{"compound": "Ag2SnTe3", "space_group": "Cmc21", "system": "(100) surface, 13.5 Å film", "method": "HSE06", "nearest-neighbor distance averaged over all atoms [Å]": 2.748, "vertical distance between the film's topmost and bottommost nuclei [Å]": 11.62, "shortest interatomic distance [Å]": 2.713}
{"compound": "La6AgIn5", "space_group": "Cmmm", "system": "(100) surface, 8.2 Å film", "method": "r²SCAN", "nearest-neighbor distance averaged over all atoms [Å]": 3.325, "vertical distance between the film's topmost and bottommost nuclei [Å]": 5.884, "shortest interatomic distance [Å]": 3.115}
{"compound": "Nb2Mo (001) surface", "space_group": "I4/mmm, #139", "system": "19.4 Å film", "method": "r²SCAN", "nearest-neighbor distance averaged over all atoms [Å]": 2.755, "vertical distance between the film's topmost and bottommost nuclei [Å]": 17.80, "shortest interatomic distance [Å]": 2.706}
{"compound": "Fe2TlSe2 (100) surface", "space_group": "I4/mmm, #139", "system": "3.6 Å film", "method": "PBEsol", "nearest-neighbor distance averaged over all atoms [Å]": 2.499, "vertical distance between the film's topmost and bottommost nuclei [Å]": 2.082, "shortest interatomic distance [Å]": 2.297}